Calculated properties

compound & symmetry & theory & remark & formation energy [eV atom⁻¹] \\
\hline
Fe6Ge2La3Si & C2/m & PBEsol & doubtful: it relaxed to a cell whose proportions differ from the given one's by over 8% & -0.32 \\
PbCd5Te6 & R3 & LDA & doubtful: it includes the strain energy of another functional's geometry & -0.28 \\
Al3InMn2 & Fmmm & HSE06 & doubtful & 0.08 \\
GaHfV & Imma & r²SCAN & - & -0.37 \\
GeSbSc & P4/nmm & HSE06 & - & -0.55 \\
Sc3RuAl3Sn2 & P-62m & r2SCAN+rVV10 & doubtful: it includes the strain energy of another functional's geometry & -0.70 \\
AlAs6Ga3In2 & Pmm2 & PBEsol & - & -0.28 \\
Li2SiSe3 & Cc & PBEsol & - & -0.86 \\